Calculated properties

Crystal & Space group & Theory & Result \\
\hline
Pb$_3$SnTe$_4$ & Pm-3m & r²SCAN+rVV10 & mass density 7.72 g/cm3; energy relative to the most stable decomposition products 5 meV per atom; cohesive energy 3.28 eV/atom \\
Ni$_4$As$_3$SeS$_4$ & R3 & DFT-r2SCAN & heat of formation -0.35 eV/atom \\